Computed values

| crystal | space group | method | result |
|---|---|---|---|
| Ga6IrRuBa2 | Fm-3m | r2SCAN meta-GGA | minimum ruthenium–gallium bond distance d_min 2.41 Å; minimum iridium–gallium bond distance d_min 2.43 Å; minimum barium–gallium bond distance d_min 3.42 Å |
| ordered Zr1.5Ti0.5Sn | Ibam | r2SCAN meta-GGA | Zr 4d PDOS at EF (states/eV/Zr atom) 0.80; Ti 3d PDOS at EF (states/eV/Ti atom) 0.71; Sn 5s PDOS at EF (states/eV/Sn atom) 0.004; Sn 5p PDOS at EF (states/eV/Sn atom) 0.11 |
| MgZr2Ga | P4/mmm | r2SCAN meta-GGA | mean Mg Bader volume 6.6 Å^3; mean Zr Bader volume 22.1 Å^3; mean Ga Bader volume 28.7 Å^3 |
| Hf4VIr3 | I4/mmm | r2SCAN meta-GGA | Hf 5d PDOS at EF (states/eV/Hf atom) 0.44; V 3d PDOS at EF (states/eV/V atom) 1.25; Ir 5d PDOS at EF (states/eV/Ir atom) 0.36 |
| Ga4AuIrSc2 | Amm2 | r2SCAN meta-GGA | heat of formation -0.73 eV/atom |
| beta-titanium trichloride | - | HSE06 hybrid DFT | calculated E_gap 2.53 eV |
| ordered Mg0.5Zn0.5Au | P4/mmm | r2SCAN meta-GGA | imaginary dielectric function ε2 (interband only) at 3 eV 4.0; imaginary dielectric function ε2 (interband only) at 5 eV 2.9 |
| Sn6Rh7Sc4 | Im-3m | r2SCAN meta-GGA | imaginary dielectric function ε2 (interband only) at 0.5 eV 26; imaginary dielectric function ε2 (interband only) at 0.75 eV 17; imaginary dielectric function ε2 (interband only) at 1 eV 22; imaginary dielectric function ε2 (interband only) at 1.25 eV 27; imaginary dielectric function ε2 (interband only) at 1.5 eV 32; imaginary dielectric function ε2 (interband only) at 2 eV 24 |